Simulation summary

KBaCa3Co8GaGe7 [I4mm, no. 107] by r2SCAN+rVV10 (remark: the magnetic order is undecided) → net magnetization 0.00 μB per atom
ZrAs2O7 [P21], interstitial He by r2SCAN → Δμ_tot of the cell upon incorporation of a single He atom 0.00 μ_B